Compound; Space group; System; Functional; Remark; A_iso(²⁹Si) [MHz]; Axial component b of the ²⁹Si hyperfine tensor (A∥ = a + 2b) [MHz]
4H-silicon carbide; P6₃mc, No. 186; pair made of a chlorine-on-carbon substitution and a vanadium-on-silicon substitution, 4H polytype, charge 0, spin 1, on the quasi-cubic site of C and the quasi-cubic site of Si, about Cs symmetry, nucleus: Si with 4 C at 1.84 to 1.93 Å, 2.7 Å from the atom with the most spin, mean of 2 alike; r2SCAN on HSE06 geometries; the isotropic part lacks core polarization; -18.6; -0.82